First-principles data

* otherwise clean Si(001) surface in its 2×1 reconstruction under −1.5% in-plane strain, reaction BH2* → BH* + H* (decomposition of an adsorbed fragment; the group's H moves to a surface Si atom that is three or more bonds from its site, and its B atom bonds to a surface Si atom that is two bonds from its site) at the two atoms of one dimer (Si-BH2 and Si-H), lateral cell area of 2.29 nm²: transition-state theory on HSE06-D3(BJ)//r2SCAN+rVV10 (remark: r2SCAN+rVV10 missed its lab check on barriers; a lower path may exist; a state with two lone dangling bonds may have a lower, spin-polarized form; the surface rearranged as it relaxed) log10 kIS→TS (k in s⁻¹, IS = start of the path) at 400 °C -1.0, log10 kIS→TS (k in s⁻¹, IS = start of the path) at 600 °C 2.4, log10 kIS→TS (k in s⁻¹, IS = start of the path) at 800 °C 4.5, log10 kIS→TS (k in s⁻¹, IS = start of the path) at 1000 °C 6.0
* Al substituting for Co at the coincidence interface of Si-terminated CoSi2(111) with Ru(0001), one solute atom per 0.86 nm², with Ru strained 2% and 2% to fit a 7:13 surface-cell match at 5.2° rotation: r2SCAN (remark: not checked against measurements; an idealized interface, with no sites tried inside the Ru) energy change on moving the solute from a substitutional site in bulk CoSi2 to the most stable segregation site -1.86 eV
* non-crystalline InGaZnO4 formed by cooling at 270 kelvin per picosecond, Zn atom (bonded to 3 O; to 4 O without the defect; 1.65 Å from the defect) at an O vacancy (charge 0; the missing O was bonded to 2 In and 2 Zn; nearest metals Zn at 1.7 Å, In at 1.9 Å, In at 2.1 Å, Zn at 2.6 Å and Zn at 3.2 Å): r2SCAN (remark: not checked against measurements; a learned potential made the glass; with the core hole its sign may differ) initial-state zinc 1s core-electron binding energy minus its mean value in the film without defects 0.99 eV, initial-state ΔBE(Zn 1s) vs. the same atom without the defect 0.89 eV
* gas-phase reaction TaOF3 → TaOF2 + F: CCSD(T)//PBE0-D3(BJ) reaction enthalpy for bond cleavage at 298 K 629.4 kJ mol⁻¹